First-principles data

## Hf2WAg [P4/mmm, tetragonal]
PET-MAD-S 1.6 (machine-learned potential) results
remark: without LO-TO splitting
highest-frequency Γ mode without LO–TO splitting: 173 1/cm